Simulation summary

| Compound | Space group | Theory | Remark | Result |
|---|---|---|---|---|
| MoAl | Pmma | MACE-MPA-0 (machine-learned potential) | - | E_f -0.11 eV/atom |
| BeCdPo₂ | Pmn2₁ | PBEsol | without LO-TO splitting | highest phonon wavenumber at q = 0 (without LO–TO splitting) 442 cm-1 |